Calculated properties

With r2SCAN+U, we obtain for orthorhombic MgCr2O(PO4)2 (Pnma, #62) an occupation n_3d per Cr atom of 4.0, an occupied Cr 3d band center relative to the valence band maximum of -2.88 eV, an occupation n_3p per P atom of 1.0, an occupied P 3p band center relative to the valence band maximum of -7.03 eV, an occupation n_2p per O atom of 5.1 and an occupied O 2p band center relative to the valence band maximum of -4.65 eV.
Calculations on CaAgZn2 (Cmcm) with r2SCAN yield a hyperbolic spectral bandwidth Δ(ħω) of 0.00 eV and a mean imaginary dielectric constant ε₂ due to interband transitions at wavelengths of 800 to 2500 nm of 40.